r2SCAN predicts that BaBiCuS<sub>3</sub> [Cmcm, #63] has a formation energy of -1.10 eV/atom.

LDA gives In<sub>2</sub>Pb [Fm-3m, #225] a formation energy of 0.14 eV/atom.

optB86b-vdW predicts that SrCu<sub>4</sub>P<sub>3</sub> [P4/mmm, #123] (remark: doubtful: it includes the strain energy of another functional's geometry) has a formation energy of -0.41 eV/atom.

BEEF-vdW gives TiRuSi [Pnma, #62] a formation energy of -0.79 eV/atom.

TM predicts that Ca<sub>3</sub>Ag<sub>2</sub>Sn<sub>2</sub>Sb<sub>4</sub> [P-3m1, #164] (remark: doubtful: it includes the strain energy of another functional's geometry) has a formation energy of -0.50 eV/atom.

LDA gives Na2TaBiSe6 [R-3] (remark: doubtful: it includes the strain energy of another functional's geometry) a formation energy of -0.51 eV/atom.

SevenNet-0 (machine-learned potential) predicts that Zn2TaN3 [C2/m] has a formation energy of -0.41 eV/atom.

TM predicts that Y<sub>4</sub>Ti<sub>3</sub>O<sub>12</sub> [R-3, #148] has a formation energy of -3.47 eV/atom.

HSE06 gives ordered MgS<sub>0.25</sub>Te<sub>0.75</sub> [R3m, #160] (remark: doubtful: it includes the strain energy of another functional's geometry) a formation energy of -1.11 eV/atom.

r2SCAN predicts that Ba<sub>2</sub>Ag<sub>3</sub>Se<sub>2</sub>Te<sub>2</sub> [I4/mmm, #139] has a formation energy of -0.89 eV/atom.

r2SCAN gives WMo<sub>2</sub>NbO<sub>8</sub> [P2/m, #10] a formation energy of -2.22 eV/atom.

HSE06 gives Au<sub>3</sub>NbS<sub>2</sub>Se<sub>2</sub> [Cmm2, #35] a formation energy of -0.43 eV/atom.

r2SCAN gives K<sub>3</sub>AlP<sub>2</sub> [C2/c, #15] a formation energy of -0.47 eV/atom.

BEEF-vdW predicts that Y<sub>3</sub>Cu<sub>3</sub>AlIn<sub>2</sub> [Amm2, #38] (Amm2-ordered, unlike-pair fraction 33%) (remark: doubtful: it includes the strain energy of another functional's geometry) has a formation energy of -0.42 eV/atom.

MACE-MPA-0 (machine-learned potential) predicts that LaCe<sub>5</sub>IrSe<sub>2</sub> [Amm2, #38] has a formation energy of -0.89 eV/atom.

HSE06 predicts that Sr12Ag2MgIn [Cmmm] (remark: doubtful: it includes the strain energy of another functional's geometry) has a formation energy of -0.11 eV/atom.

r2SCAN gives BaAlCuTe<sub>2</sub>Se [Cmc2<sub>1</sub>, #36] a formation energy of -0.94 eV/atom.

PBEsol gives TiMoNiGa<sub>5</sub> [Pmm2, #25] a formation energy of -0.31 eV/atom.

PET-OMat-S (machine-learned potential) predicts that PdCu<sub>2</sub>Zn<sub>2</sub> [R-3m, #166] has a formation energy of -0.23 eV/atom.

PET-OMat-S (machine-learned potential) predicts that Fe<sub>2</sub>AuNi<sub>4</sub> [Imm2, #44] has a formation energy of 0.03 eV/atom.

HSE06+D3(BJ) predicts that Hf<sub>2</sub>NbTe<sub>6</sub> [C2/m, #12] has a formation energy of -0.77 eV/atom.

HSE06 predicts that Sr<sub>2</sub>SnAs<sub>2</sub> [Immm, #71] (remark: doubtful: it includes the strain energy of another functional's geometry) has a formation energy of -0.87 eV/atom.

LAK predicts that PtPdSi [P4/nmm, #129] (remark: doubtful: it includes the strain energy of another functional's geometry) has a formation energy of -0.61 eV/atom.

PBEsol predicts that Co<sub>3</sub>RhAl<sub>4</sub> [Im-3m, #229] has a formation energy of -0.72 eV/atom.

SevenNet-0+D3(BJ) (machine-learned potential) gives HfPtO4 [I41md] a formation energy of -2.02 eV/atom.

r2SCAN+D3(BJ) predicts that C<sub>12</sub>H<sub>24</sub>P<sub>2</sub>Te<sub>2</sub> [P-1, #2] has a formation energy of -0.09 eV/atom.

PET-MAD-S 1.6 (machine-learned potential) predicts that TiNbMo<sub>14</sub> [Cmmm, #65] has a formation energy of -0.06 eV/atom.

HSE06+D3(BJ) gives Hf2TiTe6 [C2/m] (remark: doubtful: it includes the strain energy of another functional's geometry) a formation energy of -0.87 eV/atom.

PBEsol predicts that Pd<sub>2</sub>CoIn [P4/mmm, #123] has a formation energy of -0.15 eV/atom.

r2SCAN gives HfRh<sub>5</sub>Ni<sub>2</sub> [I4/mmm, #139] a formation energy of -0.33 eV/atom.

r2SCAN+SOC predicts that Rh<sub>2</sub>In<sub>2</sub>Sn [P-3m1, #164] has a formation energy of -0.48 eV/atom.

PBEsol predicts that W<sub>2</sub>CoNiAl<sub>4</sub> [P4mm, #99] has a formation energy of -0.26 eV/atom.